DFT results

DFT (r2SCAN) gives La2Zn2Ga (Cmmm) a reflectance (450 nm) of 59 %, a reflectance (550 nm) of 58 %, a reflectance (633 nm) of 58 % and a reflectance (650 nm) of 58 %.

DFT (r2SCAN) predicts that La4Ni3Si (Pmm2) has a mean Bader charge (La) of 1.10 e, a mean Bader charge (Ni) of -1.06 e and a mean Bader charge (Si) of -1.21 e.

DFT (r2SCAN) gives C1 Ga1 La1 (C2/m) an elastic constant (C44) of 52.0 GPa, an elastic constant (C55) of 57.6 GPa, an elastic constant (C66) of 49.2 GPa, an elastic constant (C15) of 31.0 GPa, an elastic constant (C25) of -9.8 GPa and an elastic constant (C35) of 3.7 GPa.

r2SCAN+U gives Co2 Na4 O5 Rb2 (P4$_{2}$/mnm) a calculated least direct gap of 2.41 eV.

r2SCAN+rVV10 predicts that Cs4 Ge1 Se4 (P4$_{2}$/nmc) has an electron mass (in the ab plane) of 0.96 m_e and an electron mass (along c) of 1.0 m_e.

DFT (r2SCAN) gives Ca2 Ru2 Si1 Sn1 (P4mm) an interband ε2 (3 eV) of 12 and an interband ε2 (5 eV) of 6.8.

r2SCAN+rVV10 shifted to the HSE06 gap predicts that C$_{2}$H$_{6}$N$_{8}$O$_{5}$ (P$\bar{1}$) has a refractive index at long wavelengths of 1.74, an electronic permittivity of 3.04, a refractive index at 589 nm of 1.78, a birefringence at long wavelengths of 0.218, a birefringence at 589 nm of 0.237 and a Abbe number of 28.

DFT (r2SCAN) gives Sn1 Ti5 (P$\bar{6}$2m) a net moment of 0.1 μB/atom.

DFT (r2SCAN) gives Ge2 S3 Sc6 Se1 (C2/m) a permittivity at 633 nm (ε1) of 4.4 and a permittivity at 633 nm (ε2) of 12.

r2SCAN shifted to the HSE06 gap predicts that Ca2AlF7 (Pnma) has a refractive index at long wavelengths of 1.42, an electronic permittivity of 2.01, a refractive index at 589 nm of 1.42, a birefringence at long wavelengths of 0.014, a birefringence at 589 nm of 0.015 and a Abbe number of 120.

hybrid DFT (HSE06) predicts that Bi1 In1 Rb2 Te4 (I$\bar{4}$2m) has a calculated band gap of 1.1 eV.

DFT (r2SCAN) gives Au1 In2 Pt1 (P$\bar{3}$m1) an interband ε2 (0.5 eV) of 37, an interband ε2 (0.75 eV) of 20, an interband ε2 (1 eV) of 18, an interband ε2 (1.25 eV) of 18, an interband ε2 (1.5 eV) of 15 and an interband ε2 (2 eV) of 10.